DFT results

PET-OMat-S (machine-learned potential) run on C6Ta5Zr (P-3m1) finished: atomic volume = 11.5 Å³/atom
PET-OMat-S (machine-learned potential) run on Ag2Au2La (I4/mmm) finished: lowest optical-branch frequency at the BZ center (negative for an imaginary mode) = 59.01 cm⁻¹
hybrid DFT (HSE06) run on NOY2 (R-3m) (remark: without LO-TO splitting) finished: highest optical phonon frequency at Γ = 462 cm⁻¹
r2SCAN+D3(BJ) run on CaF6MgRb2 (Fm-3m) finished: enthalpy of formation = -3.69 eV per atom
PET-MAD-S 1.6+D3(BJ) (machine-learned potential) run on F6SSr (C2) finished: Voigt–Reuss–Hill shear modulus = 12.36 GPa, Hill Young's modulus E_H = 32.50 GPa, Poisson's ratio (Hill) = 0.315, polycrystalline longitudinal sound velocity = 3.683 km/s, aggregate shear-wave velocity V_S = 1.914 km/s, θ_D from the mean sound velocity = 262.2 K
DFT (r2SCAN) run on La2O5Si (I4_1/amd) finished: atomic volume = 17.1 Å³/atom
DFT (r2SCAN) run on MnNb2 (I4/mcm) finished: total magnetic moment per atom = 0.49 μB per atom
hybrid DFT (HSE06) run on AtCl2Li3 (Imm2), (001) biaxial strain, ε = +1.2% finished: calculated bandgap energy = 4.24 eV